Computed values

Formula & Case & Theory & Remark & Result \\
\hline
ZnTe (F-43m) with Cl on 3.12% of the Te sites (5.6×10²⁰ cm⁻³) & periodic array of neutral dopants, at the undoped r2SCAN+rVV10 lattice, no spin-orbit coupling & TASK on r2SCAN geometries & not checked against measurements & band velocity relative to the undoped band's (corrected for the array's band folding, at the Fermi surface) 0.91; spectral weight kept by the unfolded band (at the Fermi surface) 83 %; share of the band on Cl (at the Fermi surface) 3.6 %; share of the band on the replaced atom before doping (at the Fermi surface) 1.4 % \\
Ge-substituted ZnO (P63mc, Zn-site dopant fraction 2.78%, dopant concentration 1.2×10²¹ cm⁻³) & periodic array of neutral dopants, at the undoped r2SCAN lattice, site symmetry 3m, no spin-orbit coupling & HSE06 on r2SCAN geometries & not checked against measurements; another form is close in energy, and other methods may prefer it & band velocity relative to the undoped band's (corrected for the array's band folding, at the Fermi surface) 1.04; spectral weight kept by the unfolded band (at the Fermi surface) 91 %; share of the band on Ge (at the Fermi surface) 3.8 %; share of the band on the replaced atom before doping (at the Fermi surface) 1.2 % \\
α-Ga2O3 (R-3c) with Sn on 3.12% of the Ga sites (1.3×10²¹ cm⁻³) & periodic array of neutral dopants, at the undoped r2SCAN lattice, no spin-orbit coupling & LAK on r2SCAN geometries & not checked against measurements & band velocity relative to the undoped band's (corrected for the array's band folding, at the Fermi surface) 0.99; spectral weight kept by the unfolded band (at the Fermi surface) 94 %; share of the band on Sn (at the Fermi surface) 6.4 %; share of the band on the replaced atom before doping (at the Fermi surface) 1.7 % \\
bulk InSb (F-43m) in which 3.12% of the antimony sites are occupied by oxygen (impurity density 4.5×10²⁰ cm⁻³) & periodic array of neutral dopants, at the undoped r2SCAN+rVV10 lattice, no spin-orbit coupling & r2SCAN meta-GGA & not checked against measurements; its carriers are neither clearly free nor bound & band velocity relative to the undoped band's (corrected for the array's band folding, conduction band, at the level that one electron per dopant would reach) 0.84; spectral weight kept by the unfolded band (conduction band, at the level that one electron per dopant would reach) 67 %; share of the band on O (conduction band, at the level that one electron per dopant would reach) 1.1 %; share of the band on the replaced atom before doping (conduction band, at the level that one electron per dopant would reach) 1.4 % \\
ZnO (space group P6_3mc) doped with 5.9×10²⁰ cm⁻³ of La replacing 1.39% of the Zn atoms & periodic array of neutral dopants, at the undoped r2SCAN lattice, no spin-orbit coupling & LAK on r2SCAN geometries & not checked against measurements & band velocity relative to the undoped band's (corrected for the array's band folding, at the Fermi surface) 0.99; spectral weight kept by the unfolded band (at the Fermi surface) 97 %; share of the band on La (at the Fermi surface) 0.6 %; share of the band on the replaced atom before doping (at the Fermi surface) 0.7 % \\
2H-MoSe$_2$ (P63/mmc) with a substitutional O_Se density of 6.7×10²⁰ cm⁻³ (2.08% of the Se sublattice) & bulk layered crystal, periodic array of neutral dopants, at the undoped r2SCAN+rVV10 lattice, no spin-orbit coupling & r2SCAN on r2SCAN+rVV10 geometries & not checked against measurements & band velocity relative to the undoped band's (corrected for the array's band folding, conduction band, at the level that one electron per dopant would reach) 0.92; spectral weight kept by the unfolded band (conduction band, at the level that one electron per dopant would reach) 88 %; share of the band on O (conduction band, at the level that one electron per dopant would reach) 0.6 %; share of the band on the replaced atom before doping (conduction band, at the level that one electron per dopant would reach) 0.5 % \\
bulk AlP (F-43m) in which 3.12% of the phosphorus sites are occupied by sulfur (impurity density 7.6×10²⁰ cm⁻³) & periodic array of neutral dopants, at the undoped r2SCAN lattice, no spin-orbit coupling & LAK on r2SCAN geometries & not checked against measurements & band velocity relative to the undoped band's (corrected for the array's band folding, at the Fermi surface) 1; spectral weight kept by the unfolded band (at the Fermi surface) 93 %; share of the band on S (at the Fermi surface) 3.0 %; share of the band on the replaced atom before doping (at the Fermi surface) 1.4 % \\
InN (space group P6_3mc) doped with 8.9×10²⁰ cm⁻³ of C replacing 2.78% of the In atoms & periodic array of neutral dopants, at the undoped r2SCAN lattice, site symmetry m, no spin-orbit coupling & LAK on r2SCAN geometries & not checked against measurements & band velocity relative to the undoped band's (corrected for the array's band folding, at the Fermi surface) 0.87; spectral weight kept by the unfolded band (at the Fermi surface) 77 %; share of the band on C (at the Fermi surface) 2.4 %; share of the band on the replaced atom before doping (at the Fermi surface) 1.1 % \\